First-principles data

4H-SiC (P63mc), B on C's site next to O on C's site, 4H polytype, charge 0, spin 1/2, on the hexagonal site of C and the quasi-cubic site of C, about Cs symmetry, nucleus: C with 4 Si at 1.87 to 1.89 Å, 4.62 Å from the atom with the most spin by r²SCAN on HSE06 geometries -> Voronoi spin population of the atom 0.018 electrons
diamond cubic Si (Fd-3m), Sb on Si's site next to interstitial N, charge +1, spin 1/2, about Cs symmetry, nucleus: Si with 4 Si at 2.34 to 2.36 Å, 5.7 Å from the atom with the most spin, mean of 2 alike by r²SCAN on HSE06 geometries (remark: sensitive to the k-mesh) -> Voronoi spin population of the atom 0.012 electrons
monoclinic HfO2 (P21/c), F on O's site next to interstitial H, charge +1, spin 1/2, on the O site with 3 Hf at a mean 2.08 Å, about C1 symmetry, nucleus: Hf with 7 O at 2.10 to 2.23 Å and 1 H at 2.34 Å, with the most spin by HSE (remark: this charge is never the stable one) -> Voronoi spin population of the atom 0.301 electrons, PAW-sphere s spin population of the atom 0.002 electrons, l = 1 component of the spin population in the atom's PAW sphere 0.003 electrons, integrated d spin density inside the atomic PAW sphere 0.262 electrons